formula & symmetry & theory & result \\
\hline
monoclinic GeSeS & No. 14 & r2SCAN+rVV10 & energy cost of exfoliation per unit area (ΔE$_{exf}$) 15.7 meV Å⁻² \\
orthorhombic ZrS$_{5}$ & No. 63 & r2SCAN+D4 & energy cost of exfoliation per unit area (ΔE$_{exf}$) 14.2 meV Å⁻²; non-dispersion part of the exfoliation energy 4.16 meV Å⁻² \\
2H-LaBr$_{2}$ & - & r2SCAN+rVV10 & energy cost of exfoliation per unit area (ΔE$_{exf}$) 12.6 meV Å⁻² \\
orthorhombic Bi$_{3}$Hf$_{4}$Te & No. 59 & r2SCAN+D4 & energy cost of exfoliation per unit area (ΔE$_{exf}$) 22.3 meV Å⁻²; non-dispersion part of the exfoliation energy 10.3 meV Å⁻² \\